Calculated properties

1. cesium gold telluride (CsAuTe) (space group Pmma, No. 51), (001) slab, d_slab = 7.3 Å: HSE03+SOC valence band maximum below the vacuum level 3.6 eV
2. magnesium cadmium mercury selenide (Mg2CdHgSe4) (space group P3m1, No. 156), (11-20) slab, d_slab = 10.7 Å: HSEsol valence band maximum below the vacuum level 6.2 eV
3. yttrium oxide, (001) film, roughly 13 Å in thickness, outermost Y sites occupied by Lu: DFT-r2SCAN valence band maximum below the vacuum level 5.0 eV
4. SnAt2 (space group P63mc, No. 186), sheet, 3-layer: rVV10 valence band maximum below the vacuum level 5.4 eV
5. rhodium niobium oxide (RhNbO4) (space group I41md, No. 109), (100) slab, d_slab = 10.1 Å: DFT-HSE06 valence band maximum below the vacuum level 6.8 eV
6. In2Ga2PSb3 (space group P3m1, No. 156), (11-20) slab, d_slab = 8.7 Å: r²SCAN+D3(BJ)-ATM valence band maximum below the vacuum level 5.0 eV
7. InGeS3 (space group C2/m), sheet, 1 layer: PBEsol+D3(BJ) valence band maximum below the vacuum level 5.4 eV
8. Ga4NP2Sb (space group P3m1), (11-20) surface, 5.7 Å film: r²SCAN+D3(BJ)-ATM valence band maximum below the vacuum level 5.2 eV
9. AsP3 (space group Pm, No. 6), sheet, 1L nanosheet: r²SCAN+D3(BJ) (remark: doubtful) valence band maximum below the vacuum level 6.0 eV
10. RbBrF2 (space group R-3m, No. 166), (11-20) slab, d_slab = 9.1 Å: DFT-r2SCAN valence band maximum below the vacuum level 6.5 eV
11. PbClI (space group P4/nmm, No. 129), (100) slab, d_slab = 14.2 Å: HISS+SOC valence band maximum below the vacuum level 7.0 eV
12. potassium bismuth oxide (K3BiO4) (space group P-1, No. 2), (110) slab, d_slab = 7.6 Å: DFT (LDA) valence band maximum below the vacuum level 4.5 eV
13. calcium vanadium oxide (CaV3O8) (space group C2/m, No. 12), (110) slab, d_slab = 9.3 Å: DFT-PBEsol valence band maximum below the vacuum level 5.0 eV
14. MgSc2SnO6, (10-10) film, about 9 Å thick (on the ordered crystal's own axes): HISS valence band maximum below the vacuum level 6.7 eV
15. magnesium mercury oxide (MgHgO2) (space group C2/c, No. 15), (001) slab, d_slab = 8.0 Å: DFT-HSE06 valence band maximum below the vacuum level 6.6 eV
16. Hg3STe2 (space group Cmc21, No. 36), (010) slab, d_slab = 7.7 Å: DFT-r2SCAN valence band maximum below the vacuum level 5.3 eV
17. barium hafnium selenide (BaHfSe3) (space group Cmcm, No. 63), (010) slab, d_slab = 10.7 Å: DFT-PBEsol valence band maximum below the vacuum level 4.6 eV
18. vacancy-ordered double perovskite Rb2ZrCl6 (space group Fm-3m), (111) surface, 11.7 Å film: r²SCAN+rVV10 valence band maximum below the vacuum level 7.2 eV
19. CuC4NH3I (space group P-1, No. 2), sheet, 2-layer: r²SCAN+D3(BJ) valence band maximum below the vacuum level 4.4 eV
20. InSeO3F (space group P21/m), (100) surface, 8.4 Å film: DFT-HSE06 valence band maximum below the vacuum level 8.6 eV
21. gold cobalt fluoride (AuCoF6) (space group P-1, No. 2), sheet, 3-layer: DFT-HSE06 valence band maximum below the vacuum level 10.2 eV
22. scandium oxychloride (space group Pmmn, No. 59), sheet, 2-layer: SG4 valence band maximum below the vacuum level 8.1 eV
23. cesium rubidium calcium chloride (CsRbCaCl4), (100) film, roughly 8 Å in thickness, outermost Ca sites occupied by Ba: DFT-PBEsol valence band maximum below the vacuum level 6.2 eV
24. lanthanum dititanate (space group C2/m, No. 12), (110) slab, d_slab = 17.3 Å: HISS valence band maximum below the vacuum level 7.7 eV